DFT results

t-BaTiO3(001) (space group P4mm) between Ir-terminated IrAl(001) electrodes in short circuit, 16 cation planes thick, ending in TiO2 below and BaO above, CsCl-type IrAl strained to fit the film, abrupt single-domain model, polarized toward the top interface by TASK on r²SCAN+rVV10 geometries (remark: not checked against measurements; the electrode is strained by up to 6.2%) → out-of-plane internal field E_int in the film (positive if parallel to the polarization) 1.2 MV/cm
wurtzite ZnO(0001) capacitor with short-circuited Pd(111) electrodes, idealized single-domain stack with sharp interfaces, film of 8 cation planes, its in-plane lattice imposed on cubic close-packed Pd by r²SCAN+rVV10 (remark: not checked against measurements; sensitive to spin; a band edge is near the Fermi level in r2SCAN+rVV10, so carriers may spill into the film) → out-of-plane internal field E_int in the film (positive if parallel to the polarization) 0.7 MV/cm
metal-ferroelectric-metal stack of (001)-oriented P4mm PbTiO3 and Pt(001) electrodes at zero bias, 17 cation layers, TiO2-terminated, -2% biaxial strain, fcc Pt strained to match the film, abrupt interfaces, single domain by RPBE on r²SCAN+rVV10 geometries (remark: not checked against measurements) → out-of-plane internal field E_int in the film (positive if parallel to the polarization) 0.6 MV/cm
ferroelectric Pca2_1 Hf0.5Zr0.5O2(001) film sandwiched between Ti-terminated TiN(111) electrodes under short-circuit conditions, cation-ordered alloy, 8 cation planes thick, rocksalt TiN coherently strained to the film, sharp interfaces, no domain walls, P with respect to cubic fluorite, oxygen excess of 1/2 per outermost cation at the upper interface, P toward that interface by RPBE on r²SCAN+rVV10 geometries (remark: not checked against measurements) → out-of-plane internal field E_int in the film (positive if parallel to the polarization) -2.2 MV/cm
short-circuited W(110)/Hf0.5Zr0.5O2(001)/W(110) capacitor with a polar Pca2_1 film, 8 cation layers, chemically ordered alloy, body-centered cubic W strained into lattice match with the film, sharp-interface monodomain model, P relative to Fm-3m fluorite, top-interface O excess of 1/6 per terminating cation, polarized from bottom to top by r²SCAN+rVV10 (remark: not checked against measurements) → out-of-plane internal field E_int in the film (positive if parallel to the polarization) 1.5 MV/cm
short-circuited Ru(0001)/Hf0.5Zr0.5O2(111)/Ru(0001) capacitor with a polar Pca2_1 film, 6 cation planes thick, ordered alloy, hcp Ru strained to fit the film, abrupt single-domain model, polarization counted from cubic fluorite, with Ta in place of all the outermost cations and 1/2 O added for each outermost cation at its top interface, polarized away from the top interface by r²SCAN+rVV10 (remark: not checked against measurements) → out-of-plane internal field E_int in the film (positive if parallel to the polarization) 5.9 MV/cm
shorted capacitor of wurtzite Al0.67Sc0.33N (0001) on Ti-ended TiN(111) and under Al(111), 8 cation planes thick, ordered alloy with zigzag chains of the rarer cation, rock-salt TiN and fcc Al strained to fit the film, abrupt single-domain model, polarized away from the top interface by r²SCAN+rVV10 (remark: not checked against measurements; the bottom electrode is strained by up to 5.6%; an electrode reconstructed) → out-of-plane internal field E_int in the film (positive if parallel to the polarization) 3.9 MV/cm
wurtzite Al0.67Sc0.33N(0001) capacitor with short-circuited Pt(111) electrodes, 8 cation planes thick, ordered alloy with zigzag chains of the rarer cation, fcc Pt strained to fit the film, abrupt single-domain model, with Si in place of all the outermost cations at its top interface, polarized away from the top interface by LDA on r²SCAN+rVV10 geometries (remark: not checked against measurements) → out-of-plane internal field E_int in the film (positive if parallel to the polarization) 1.9 MV/cm
(001)-oriented SrRuO3/P4mm-BaTiO3/SrRuO3 heterostructure with SrO-terminated electrodes under short-circuit boundary conditions, abrupt interfaces, cubic-phase perovskite SrRuO3 strained to match a single-domain, TiO2-terminated film of 17 cation planes by PBEsol on r²SCAN+rVV10 geometries (remark: not checked against measurements; a band edge may be pinned at the Fermi level) → out-of-plane internal field E_int in the film (positive if parallel to the polarization) -2.0 MV/cm
wurtzite Al0.67Sc0.33N(0001) film sandwiched between C-terminated TiC(111) electrodes under short-circuit conditions, thickness: 8 cation planes, alloy ordering: zigzag chains of the minority cation, electrodes: B1 TiC strained to the film, domain state: single by self-consistent HSE06 on r²SCAN+rVV10 geometries (remark: not checked against measurements; the electrode is strained by up to 7.1%; an electrode reconstructed; an interface reacted; a band edge is near the Fermi level in r2SCAN+rVV10, so carriers may spill into the film; a hybrid is unreliable in the metal) → out-of-plane internal field E_int in the film (positive if parallel to the polarization) -10.1 MV/cm
Pca2_1 Hf0.5Zr0.5O2(001) ferroelectric capacitor with Ni(001) electrodes under short-circuit boundary conditions, monodomain ordered-alloy ferroelectric 8 cation layers thick, fcc Ni constrained to its in-plane lattice, abrupt interfaces, polarization with respect to Fm-3m fluorite by r²SCAN+rVV10 (remark: not checked against measurements) → out-of-plane internal field E_int in the film (positive if parallel to the polarization) 0.9 MV/cm
metal-ferroelectric-metal stack of (001)-oriented P4mm BaTiO3 and Pt(001) electrodes at zero bias, 17 cation planes thick, ending in TiO2, fcc Pt strained to fit the film, abrupt single-domain model by LDA on r²SCAN+rVV10 geometries (remark: not checked against measurements; carriers spilled into the film in r2SCAN+rVV10, so barriers and fields reflect a pinned band edge, not the interface) → out-of-plane internal field E_int in the film (positive if parallel to the polarization) -1.6 MV/cm
wurtzite Al0.67Sc0.33N(0001) capacitor with short-circuited Al(111) electrodes, sharp-interface monodomain model, 6 cation planes, ordered supercell with zigzag minority-cation chains, Al (fcc, Fm-3m) strained to the film's in-plane cell by LDA on r²SCAN+rVV10 geometries (remark: not checked against measurements; the film is so thin that its interfaces distort its middle; an electrode reconstructed) → out-of-plane internal field E_int in the film (positive if parallel to the polarization) 1.2 MV/cm
short-circuited Mo(110)/Hf0.5Zr0.5O2(001)/Mo(110) capacitor with a polar Pca2_1 film, tFE = 6 cation layers, cation-ordered, Mo (bcc) strained to the FE, abrupt interfaces, single domain, P referenced to Fm-3m fluorite by RPBE on r²SCAN+rVV10 geometries (remark: not checked against measurements; the film is so thin that its interfaces distort its middle) → out-of-plane internal field E_int in the film (positive if parallel to the polarization) -1.1 MV/cm
ferroelectric Pca2_1 ZrO2(001) film sandwiched between O-terminated RuO2(100) electrodes under short-circuit conditions, 8 cation planes thick, rutile RuO2 strained to fit the film, abrupt single-domain model, polarization counted from cubic fluorite, polarity named as it started by RPBE on r²SCAN+rVV10 geometries (remark: not checked against measurements; the film's middle turned into the tetragonal phase; an electrode reconstructed; sensitive to spin) → out-of-plane internal field E_int in the film (positive if parallel to the polarization) 0.4 MV/cm
a shorted capacitor of polar (Pca21) Hf0.5Zr0.5O2 (001) between Pd(111) electrodes, 8 cation planes thick, ordered alloy, fcc Pd strained to fit the film, abrupt single-domain model, polarization counted from cubic fluorite by TASK on r²SCAN+rVV10 geometries (remark: not checked against measurements; the electrode is strained by up to 5.4%) → out-of-plane internal field E_int in the film (positive if parallel to the polarization) 2.1 MV/cm